| Compound | Symmetry | Method | Energy of formation [eV per atom] |
|---|---|---|---|
| Ti-Ni-Pd compound TiNiPd | P4/nmm | r²SCAN | -0.51 |
| Cs2GaTaSe3S2 | C2 | r2SCAN+rVV10 | -1.23 |
| RhSbTe | Pnma | r²SCAN | -0.45 |
| LiMg15Al2Te18 (lithium magnesium aluminum telluride) | P-1 | r²SCAN | -0.97 |
| Ba2Si2P | Fmmm | r2SCAN+rVV10 | -0.72 |
| Sc13Ge16 | Cmcm | r²SCAN | -0.77 |
| ZnGa2Ge2Te2S | P-3m1 | r2SCAN+rVV10 | -0.41 |
| Sr3CrO5 (strontium chromium oxide) | P4/nmm | r2SCAN+U | -2.81 |
| ZnNiPt3O8 (zinc nickel platinum oxide) | R-3m | r2SCAN+U | -0.91 |
| CsSiCl2F3 | C2 | r2SCAN+rVV10 | -2.74 |
| Sc7Pd39BeSn8Si | Imm2 | GGA-PBEsol | -0.67 |
| RaNbO3 (radium niobium oxide) | Cmcm | r2SCAN+rVV10 | -3.05 |
| SbAsO4 | P21/m | r²SCAN | -1.37 |
| ScHf3N5 (scandium hafnium nitride) | Cm | r²SCAN | -1.96 |
| NiHf11O24 (nickel hafnium oxide) | P1 | r²SCAN | -3.52 |
| CaSnN2 (calcium tin nitride) | Fdd2 | r2SCAN+rVV10 | -0.64 |